When the band of the Se-H stretch of SeH bonded to Si (one mode per cell) at the reacting site after the step H2Se(g) → SeH* + H* (at the two atoms of one dimer (bare Si and bare Si)) on (2×1) Si(001) with Cl termination everywhere else (A_cell = 2.4 nm²) is calculated with PBEsol (remark: the product may have lower forms), the vibrational frequency in the harmonic approximation is 2265 cm-1.
We ran HSE06 at r2SCAN's lattice on the N interstitial complexed with a Si atom occupying a Hf lattice site (Nᵢ–Si_Hf) in baddeleyite-type hafnia (charge -1, at a 4-fold site of O, C1 symmetry, local vibrational mode: the highest of 4, mainly a stretch of O-N) (remark: its lab check passed, but had no case like this) and found that its vibrational frequency in the harmonic approximation is 1045 cm-1.
When the band of the scissor of NH2 bonded to Si (4 modes per cell) at the reacting site after the step N-H* + HfCl4 → N-HfCl3* + HCl on NH₂-terminated α-cristobalite SiO₂(101) (4.9 NH₂/nm²) (A_cell = 1.6 nm²) is calculated with rev-vdW-DF2 (remark: such values missed their lab check in r2SCAN+rVV10; one of several forms of this termination; the product may have lower forms), the intensity-weighted average harmonic wavenumber is 1541 cm-1.
When the H interstitial complexed with a Li atom occupying a Ga lattice site (Hᵢ–Li_Ga) in monoclinic gallium(III) oxide (charge -1, at a 4-fold site of Ga, Cs symmetry, local vibrational mode: the highest of 2, mainly a stretch of O-H) is calculated with r2SCAN, the vibrational frequency in the harmonic approximation is 3666 cm-1, the harmonic frequency with the defect's H replaced by D is 2668 cm-1 and the ω_harm (¹⁶O→¹⁸O, one O at 0.97 Å from defect H) is 3655 cm-1.
When Zr on Al's site next to interstitial H in α-Al2O3 (R-3c) (charge -1, C3 symmetry, local vibrational mode: the highest of 2, mainly a stretch of Zr-H) is calculated with RPBE at r2SCAN's lattice, the vibrational frequency in the harmonic approximation is 2306 cm-1.
When the band of the symmetric N-H stretch of weakly hydrogen-bonded NH2 bonded to Si (3 modes per cell) at the reacting site before the step N-H* + Si(nPr)Cl3 → N-Si(nPr)Cl2* + HCl on (0001) surface of β-Si₃N₄ bearing 6.0 NH₂ and 6.0 NH per square nanometer (A_cell = 1.5 nm²) is calculated with r2SCAN+rVV10 (remark: such values missed their lab check in r2SCAN+rVV10), the intensity-weighted average harmonic wavenumber is 3498 cm-1 and the harmonic frequency of the deuterated isotopologue (D replacing H) is 2528 cm-1.
When the F interstitial complexed with a Si-on-C antisite (Fᵢ–Si_C) in 4H-silicon carbide (P6₃mc) (4H polytype, charge +1, Cs symmetry, local vibrational mode: the 2nd highest of 2, in a phonon gap) is calculated with PBEsol at r2SCAN's lattice (remark: its lab check passed, but had no case like this), the vibrational frequency in the harmonic approximation is 656 cm-1.